Crystal; System; Method; Remark; Log10 of the reverse rate constant in s⁻¹ (250 °C)
amorphous HfO2 with 6.7 OH per nm²; "reaction [C4H4N]* + HfCl4 → Cl* + [C4H4N]HfCl3 at a full inhibitor layer of pyrrole (bound by pyrrole + OH* → C4H4N* + H2O; 3.3 per nm²), less one molecule per cell,, 1.19 nm² cell, gas at 10 Pa"; transition-state theory on ωB97M-V//r2SCAN+rVV10; "not checked against measurements; from a constrained structure, not a true saddle; in the adsorbed product the ligand only bridges to the surface; one patch of a glass that a learned potential made; the products lie above the transition state; with estimated vibrations"; 11.3
W (110), bare; "reaction Mo(MeCp)(CO)2(NO) → O* + C8H7MoNO2* (Mo(MeCp)(CO)2(NO) = dicarbonyl(methylcyclopentadienyl)(nitrosyl)molybdenum) at a full inhibitor layer of bis(dimethylamino)dimethylsilane (bound by SiMe2(NMe2)2 → SiC4H12N* + C2H6N*; 1.3 per nm²), lateral cell area 1.48 nm², under 10 Pa of gas"; transition-state theory on optB88-vdW//r2SCAN+rVV10; "not checked against measurements; a spectator ligand has slipped on or left its metal; an unconfirmed saddle; the inhibitors move aside, over an unknown barrier; with estimated vibrations"; -15.2